Computed values

Within LAK on r²SCAN geometries, a Zn atom (bonded to 4 O at 1.96 to 2.02 Å) in a-InGaZnO (In:Ga:Zn = 5:1:6) (pristine, quenched model 3) (remark: such values missed their lab check; a learned potential made the glass; the sign means little, as η is near 1) is found to have a quadrupole coupling C_Q of ⁶⁷Zn of 14.8 MHz.
the aqueous cleavage of the Si-O bond of Si(OH)2-O in the ring Si(OH)2O(Si(OH)2O)2 (a cluster model of strained SiO2) by H3PO4 (extra explicit waters: 3, etchant: 1 M, mechanism: associative) was studied in ωB97M-V/SMD//B3LYP-D4 (remark: this method missed its lab check), where its gas-phase electronic part of the Gibbs energy barrier at 25 °C equals -118.9 kJ/mol, its continuum solvation part of the Gibbs energy barrier at 25 °C equals 116.6 kJ/mol, its zero-point part of the Gibbs energy barrier at 25 °C equals 7.5 kJ/mol, its thermal enthalpy part of the Gibbs energy barrier at 25 °C equals -10.0 kJ/mol and its entropic (-TΔS) part of the Gibbs energy barrier at 25 °C equals 80.2 kJ/mol.
N replacing O in monoclinic ordered Hf$_{0.5}$Zr$_{0.5}$O$_{2}$ (space group Pc, no. 7) (alloy with ordered site occupancies, energetically preferred defect structure taken separately for each charge) was studied in r2SCAN (remark: not checked against measurements), where its relaxation volume (charge +2, Fermi level at the valence band top) equals 6.4 Å³ and its relaxation volume (charge +2, Fermi level at the conduction band bottom) equals 10.6 Å³.
Within LAK on r²SCAN geometries, an In atom (with a share of the trapped electrons; neighbours O at 2.11, 2.18, 2.21 and 2.38 Å; nearest metal Ga at 2.76 Å; 3.03 Å from the defect) at interstitial H (charge -1; as a hydroxyl; nearest metals Zn at 2.7 Å, Ga at 2.7 Å, Zn at 2.7 Å, In at 2.8 Å and In at 3.0 Å) in a-InGaZnO (In:Ga:Zn = 4:2:3) (remark: such values missed their lab check, which had only other elements; a learned potential made the glass; metals trap two of the electrons, and in HSE06 such forms are almost never as stable as charge +1; includes a lasting rearrangement of the glass; the sign means little, as η is near 1) is found to have a quadrupole coupling C_Q of ¹¹⁵In of -219 MHz and a field-gradient asymmetry η of 0.94.
HCl decomposition (HCl* → Cl* + H*) over O-modified Mo(110) with 10.7 O adatoms per nm² (in-plane cell area 1.12 nm²) was studied in r²SCAN+rVV10//rev-vdW-DF2 (remark: the same calculation in rev-vdW-DF2 missed its lab check on clean surfaces' barriers; an adsorbed state may be short-lived; the layer has a lower arrangement that the search missed; the saddle is mainly another motion than the bond's breaking), where its activation barrier from the adsorbed reactant equals 0.34 eV.
Within HSE06 (partly with r²SCAN force constants) + T-matrix and Boltzmann transport, an interstitial Al atom in 4H-silicon carbide (space group P6$_{3}$mc, no. 186) (4H phase, 1 × 10^20 cm^-3 of defects with charge +3, ignoring phonon scattering by free carriers) (remark: the same calculation in r2SCAN missed its lab check on dopants that give free carriers; the defect's scattering is probably a little low) is found to have a mean phonon-defect scattering rate (2 THz) of 0.12 ns⁻¹, a mean phonon-defect scattering rate (3 THz) of 0.63 ns⁻¹, a mean phonon-defect scattering rate (4 THz) of 2.3 ns⁻¹, a mean phonon-defect scattering rate (6 THz) of 19 ns⁻¹, a mean phonon-defect scattering rate (8 THz) of 140 ns⁻¹ and a mean phonon-defect scattering rate (12 THz) of 200 ns⁻¹.
Within HSE06 on r²SCAN geometries, an O atom (bonded to 3 Ga; 2.57 Å from the defect) at interstitial H (charge +1; as a hydroxyl; nearest metals Ga at 2.4 Å, Ga at 2.5 Å, Ga at 2.6 Å, Ga at 2.6 Å and Ga at 2.7 Å) in Ga$_{2}$O$_{3}$ (amorphous) (remark: such values missed their lab check; a learned potential made the glass) is found to have a quadrupole coupling C_Q of ¹⁷O of 6.78 MHz.
Within transition-state theory on rev-vdW-DF2//r²SCAN+rVV10, the reaction O-H* + Hf(MeCp)2Me(OMe) → O-Hf(MeCp)2Me* + MeOH (Hf(MeCp)2Me(OMe) = methoxo(methyl)bis(methylcyclopentadienyl)hafnium) at a full inhibitor layer of bis(dimethylamino)dimethylsilane (bound by SiMe2(NMe2)2 + H* → SiC4H12N* + C2H7N; 2.1 per nm²), less one molecule per cell, on OH-terminated amorphous SiO$_{2}$ (4.1 OH nm⁻²) (lateral cell area 1.45 nm², under 10 Pa of gas) (remark: not checked against measurements; one patch of a glass that a learned potential made; the reference layer relaxed to a lower form; the slab has a lower form; with estimated vibrations) is found to have a Arrhenius activation energy of the reaction from the adsorbed state (250 °C) of 0.81 eV, a log10 of the rate constant of the reaction from the adsorbed state in s⁻¹ (250 °C) of 3.3, a log10 of the reverse rate constant in s⁻¹ (250 °C) of 12.0 and a log10 of the reaction probability per collision (250 °C) of -8.3.
the reaction Ru(C6H6)* → Ru* + C6H6* on Ru(10-15) was studied in r²SCAN+rVV10//rev-vdW-DF2 (remark: this method puts whole depositions too far uphill), where its reaction energy (each species adsorbed separately) equals 0.20 eV.
the bond-breaking step that turns adsorbed Al(CH$_{3}$)$_{2}$Cl$_{2}$ into adsorbed Al(CH$_{3}$)$_{2}$Cl plus chlorine adatom on Al/Ni-terminated NiAl(110) was studied in r²SCAN+rVV10//rev-vdW-DF2 (remark: the same calculation in rev-vdW-DF2 missed its lab check), where its activation barrier from the adsorbed reactant equals 0.38 eV.
Within LDA, AlN:La (16.7 cat%), layered hexagonal structure with the layers fixed flat (ε$_{xx}$ = ε$_{yy}$ = +2% referred to the wurtzite phase's (0001) plane, one SQS realization, Al$_{40}$La$_{8}$N$_{48}$) (remark: not checked against measurements) is found to have a lattice constant a of 3.289 Å and a lattice constant c of 4.746 Å.
Pd replacing Al in zinc blende aluminum arsenide (μ$_{i}$ = μ$_{i}$(pure element) for every species) was studied in r²SCAN with HSE06 band edges (remark: not checked against measurements), where its formation energy with Fermi level in mid gap equals 2.69 eV and its most stable charge with Fermi level in mid gap equals -1 e.
Within r²SCAN on r²SCAN+rVV10 geometries, one Kr atom in organosilicate glass (SiCOH) with one methyl group to three Si (modelled as Si30C10O55H30) (remark: not checked against measurements; the glass is a bond-switching model) is found to have a barrier to permeation (highest point of the easiest path through the glass, relative to the free gas, median over 5 cells) of 0.90 eV and a barrier to diffusion (highest point of the easiest path through the glass, relative to the lowest site, median over 5 cells) of 1.00 eV.
C on N's site next to interstitial O in β-Si3N4 (space group P63/m) (charge 0, spin 1/2, on the N site with 3 Si at a mean 1.74 Å, about Cs symmetry, nucleus: C with 1 O at 1.37 Å and 3 Si at 1.85 to 1.89 Å, part of the defect, 1.37 Å from the atom with the most spin) was studied in PBEsol on HSE06 geometries, where its isotropic ¹³C hyperfine coupling a equals -12.3 MHz, its axial ¹³C hyperfine coupling b (A∥ = a + 2b) equals 14.8 MHz and its net spin on the atom (in its Voronoi cell) equals 0.152 electrons.
Within rev-vdW-DF2, gaseous Sc(C8H16B)(C5HMe4)2 (C8H16B has SMILES [BH2-]1C2CCCC1CCC2, C5HMe4 has SMILES Cc1c(C)c(C)[cH-]c1C) (from the crystal with space group P-1, 4 formula units per primitive cell, an ordered model of a disordered crystal) is found to have a dipole moment of 4.71 D, a mean Sc-C bond length of 2.478 Å and a mean Sc-B bond length of 2.565 Å.
Within LDA, monoclinic ZrO$_{2}$ (P21/c) (under no external stress) is found to have a shortest edge of the pseudocubic cell of 5.085 Å, a middle edge of the pseudocubic cell of 5.182 Å and a longest edge of the pseudocubic cell of 5.240 Å.